Calculated properties

Within HSE06, the (110) surface of Ru2AuAl3 (P4/mmm) (8.7 Å thick film) is found to have a calculated band gap of 0.00 eV. Within LAK, SnGe2SiSe4S4 (P2) is found to have a calculated band gap of 2.63 eV. The (100) surface of Fe2PdNi2 (P4/mbm) (6.7 Å thick film) was studied in TASK, where its calculated band gap equals 0.00 eV. Within LDA, LaGa2Al4 (Cmmm) is found to have a calculated band gap of 0.00 eV.